DFT results

compound & symmetry & case & functional & remark & total energy minus that of the Pm configuration in which 25% of pairs are unlike [meV/atom] \\
\hline
W$_4$S$_5$Se$_3$ & No. 6 & 46% unlike-species pairs, Pm ordering & r²SCAN0 & doubtful: it includes the strain energy of another functional's geometry & -3.954 \\